First-principles data

Crystal	Space group	System	Method	Nearest O–Ir separation [angstrom]	Distance of the oxygen atom from its nominal lattice position [angstrom]
Ir	Fm$\bar{3}$m	complex of substitutional Ru_Ir with off-centre O_Ir, cell with 108 lattice sites, actual separation 4.30 Å, nominal site separation 4.72 Å, 1 bridging host atom, O 3-fold coordinated to Ir	DFT (r2SCAN)	2.00	1.11